Simulation summary

Q: What does PBEsol with a finer k-mesh on r²SCAN+rVV10 geometries give for a shorted capacitor of polar (Pca21) ZrO2 (001) between Ir(110) electrodes (8 cation planes thick, fcc Ir strained to fit the film, abrupt single-domain model, polarization counted from cubic fluorite, polarized from bottom to top, with one O moved from the film's outermost layer into the electrode at the bottom interface, one per 80 Å², neutral cell) (remark: the same calculation in r2SCAN+rVV10 missed its lab check)?
A: The energy to remove that O from the film and insert it into the electrode is 4.47 eV.

Task: estimate the PBEsol on r²SCAN+rVV10 geometries result for the short-circuited TiN(111)/Pca2_1-Hf0.5Zr0.5O2(001)/TiN(111) heterostructure with each electrode terminated by its Ti plane (8 cation planes thick, ordered alloy, rock-salt TiN strained to fit the film, abrupt single-domain model, polarization counted from cubic fluorite, polarized from bottom to top, with one O moved from the film's outermost layer into the electrode at the top interface, one per 79 Å², neutral cell) (remark: the same calculation in r2SCAN+rVV10 missed its lab check; an electrode reconstructed; the defect may be spread over several sites; the film became distorted at an interface).
Answer: energy to remove that O from the film and insert it into the electrode 0.30 eV

Q: What does RPBE on r²SCAN+rVV10 geometries give for a Hf0.5Zr0.5O2(001) thin-film capacitor (polar Pca2_1 phase) with ZrN(001) electrodes at zero bias (short circuit) (8 cation planes thick, ordered alloy, rock-salt ZrN strained to fit the film, abrupt single-domain model, polarization counted from cubic fluorite, polarized from bottom to top, with one O moved from the film's outermost layer into the electrode at the bottom interface, one per 53 Å², neutral cell) (remark: the same calculation in r2SCAN+rVV10 missed its lab check; the defect may be spread over several sites; includes a slide or shear of the stack; includes the electrode's rearranging)?
A: The energy to remove that O from the film and insert it into the electrode is 3.47 eV.